Simulation summary

Calculations on Ba3Tm4O9 in R3 (gap: HSE06, wavelength: 589, thickness: 500) with PBE with independent particles and HSE06's gap, at 589 nm (remark: 4f levels left out) yield a refractive index at 589 nm, if that lies below the direct gap of 2.01 and a birefringence at 589 nm, if that lies below the direct gap of 0.029.